| Compound | Case | Functional | Remark | Potential energy of interaction with the atoms 0.2 Å apart [eV] | Potential energy of interaction with the atoms 0.25 Å apart [eV] | Potential energy of interaction with the atoms 0.3 Å apart [eV] | Potential energy of interaction with the atoms 0.35 Å apart [eV] | Potential energy of interaction with the atoms 0.4 Å apart [eV] | Potential energy of interaction with the atoms 0.45 Å apart [eV] |
|---|---|---|---|---|---|---|---|---|---|
| pair of neutral S and Ni atoms in vacuum | lowest-lying state found, measured from the free-atom dissociation limit | scalar-relativistic LDA | not checked against measurements | 8513.5 | 5326.2 | 3476.2 | 2334.5 | 1613.5 | 1153.0 |